Computed values

When the (001) surface of orthorhombic CaCl2 (space group Pnnm) (10.3 Å film) is calculated with DFT-HSE06, the calculated band gap is 6.21 eV. In experiments on bulk CaCl2 (Pnnm), the band gap is 10.5 eV (single crystal, XPS and quantum yield).

We ran PBE0@PBE on a (11-20) slab of Al1 In1 Sb2 (space group P3m1) (film thickness 6.7 Å) and found that its calculated band gap is 1.71 eV.

We ran DFT-PBEsol on the (110) surface of zinc-blende AlAs (space group F-43m) (16.2 Å film) and found that its calculated band gap is 0.96 eV. As measured, bulk AlAs (F-43m) has a band gap of 2.16 eV (298 K).

We ran HSE06@PBE on a (010) slab of Ge3 S2 Sn2 Te3 (space group Cm) (film thickness 4.1 Å) and found that its calculated band gap is 1.41 eV.